With r2SCAN, we obtain for cubic intermetallic ScIrCoGa (F-43m) a lowest optical phonon at the zone centre (negative if imaginary) of 176.8 cm⁻¹, an electron-phonon coupling constant λ of 0.039 and an electrons' mean free path at 300 K of 58.68 nm.
Calculations on D022 Al3Hf with r2SCAN+rVV10 yield a density of states within about 0.2 eV of the Fermi level of 0.298 states/eV per atom and a mean Fermi velocity of 6.931 10⁵ m/s.
Calculations on CaCu2SiAs (I4mm) with LDA yield a density of states within about 0.2 eV of the Fermi level of 0.208 states/eV per atom.
Calculations on W3Al (Pm-3n) with HSE12 yield a calculated band gap of 0.00 eV.
With PBEsol, we obtain for rhombohedral magnesium yttrium tin oxide MgY2SnO6 (R-3) a static dielectric constant of 15.1.
Calculations on tetragonal intermetallic Sc3AgGa2 (P4/mmm) with r2SCAN yield a lowest optical phonon at the zone centre (negative if imaginary) of 85.47 cm⁻¹.
With r2SCAN+D3(BJ), we obtain for monoclinic Ga3TeSe2 (Cm) (-1% isotropic strain within the (001) plane) a lowest optical phonon at the zone centre (negative if imaginary) of 49.81 cm⁻¹.
With r2SCAN, we obtain for Y2S3 (C2/m) (on the lattice of Sc2S3) a lowest optical phonon at the zone centre (negative if imaginary) of 103.3 cm⁻¹.